optB88-vdW predicts that a neutral Pd vacancy in MnPdNi4 in F-43m (24-atom cell, from the pure elements) (remark: doubtful: it includes the strain energy of another functional's geometry) has an E_f of 1.9 eV.
GGA-PBEsol gives neutral interstitial carbon (C_i) in rhombohedral Pd3NiSb8 in R-3, No. 148 (24-atom cell, chemical potentials of the pure elements) an E_f of 3.6 eV.
SCAN+rVV10 gives a neutral scandium antisite on the gallium site (Sc_Ga) (site 1 of 4) in trigonal ScGa4AlN6 in P3m1, No. 156 (36-atom cell, chemical potentials of the pure elements) (remark: doubtful: it includes the strain energy of another functional's geometry) an E_f of -2.3 eV.
r²SCAN predicts that a neutral oxygen monovacancy (V_O) (site 1 of 2) in tetragonal Ba2MnReO6 in I4/mmm, No. 139 (30-atom cell, chemical potentials of the pure elements) (remark: doubtful: it includes the strain energy of another functional's geometry) has an E_f of 4.4 eV.
r²SCAN+SOC gives a neutral tantalum antisite on the tungsten site (Ta_W) in orthorhombic Ta2WTiC4 in Cmmm, No. 65 (32-atom cell, chemical potentials of the pure elements) (remark: doubtful: it includes the strain energy of another functional's geometry) an E_f of -1.8 eV.
HSE gives a neutral aluminum monovacancy (V_Al) in orthorhombic AlB4N5 in Imm2, No. 44 (50-atom cell, chemical potentials of the pure elements) an E_f of 6.1 eV.
r²SCAN gives a neutral tin antisite on the zirconium site (Sn_Zr) (14-fold site) in tetragonal Zr6Sn2O in P4/mnc, No. 128 (36-atom cell, chemical potentials of the pure elements) an E_f of 1.0 eV.
r²SCAN predicts that a neutral native palladium interstitial (Pd_i) in trigonal Pd6S in P-31c, No. 163 (supercell size: 42 atoms, chemical potential limit: Pd-rich) has an E_f of 2.8 eV.